Computed values

zinc-blende carborundum, Al interstitial defect, charge state +3 by HSE06 => on-site force constant of Al (in any direction) 31.4 eV/Å²
cubic diindium trioxide, Al-on-In substitution, S6 site of the In sublattice, no net charge by r2SCAN => on-site force constant of Al (softest direction) 10.7 eV/Å², on-site force constant of Al (intermediate direction) 13.5 eV/Å², on-site force constant of Al (stiffest direction) 13.5 eV/Å²